| formula | case | functional | remark | adatom binding energy E$_{b}$, free-atom reference (positive = bound) [eV] |
|---|---|---|---|---|
| single Ni adatom on α-cristobalite SiO2(101) with 4.9 F per nm² | no chemical reaction with the support | PBEsol | the same calculation in r2SCAN+rVV10 missed its lab check; an atom lies within the surface | 1.67 |
| one Cu atom adsorbed on F-covered TiN(111) (1 ML F at the positions of the next N plane) | no chemical reaction with the support | RPBE | the same calculation in r2SCAN+rVV10 missed its lab check; an idealized termination | 0.01 |
| a single Fe adatom on Si(111), with one H on each top Si atom | including any reaction with the surface | PBEsol | the same calculation in r2SCAN+rVV10 missed its lab check; it reacts with the surface, and a lower structure may well be missing | 3.73 |
| single Co adatom on Ru(0001), with a quarter layer of O in hcp hollows (2×2) | no chemical reaction with the support | RPBE | the same calculation in r2SCAN+rVV10 missed its lab check | 2.80 |
| single Ti adatom on uncoated GaN(10$\bar{1}$0) | no chemical reaction with the support | PBEsol | the same calculation in r2SCAN+rVV10 missed its lab check | 4.96 |
| individual Ti atom on the (100) surface of Cu | no chemical reaction with the support | RPBE | the same calculation in r2SCAN+rVV10 missed its lab check | 3.08 |
| isolated In adatom on single-layer MoS$_{2}$ | no chemical reaction with the support | HSE06+D3(BJ)//r2SCAN+rVV10 | the same calculation in r2SCAN+rVV10 missed its lab check; the program warned about an electronic state | 1.61 |
| one Ru atom adsorbed on (2×1)-O/W(110) with 1/2 ML O at 3-fold hollow sites | not restricted to non-reactive adsorption | r2SCAN+rVV10 | this method missed its lab check; it reacts with the surface, and a lower structure may well be missing | 4.97 |
| isolated Pd adatom on single-layer WSe$_{2}$ | no chemical reaction with the support | r2SCAN+rVV10 | this method missed its lab check | 2.25 |
| single Ag adatom on hydroxylated α-Al2O3(0001), with 15.3 bridging OH per nm² | no chemical reaction with the support | rev-vdW-DF2 | the same calculation in r2SCAN+rVV10 missed its lab check | 0.47 |
| single Sb adatom on clean NiSi(010) (Pnma setting with b as the shortest axis) | not restricted to non-reactive adsorption | r2SCAN+rVV10 | this method missed its lab check; may include a change of the surface itself; it reacts with the surface, and a lower structure may well be missing; the thin slab distorts; the surface is metastable, as it has a lower form | 3.83 |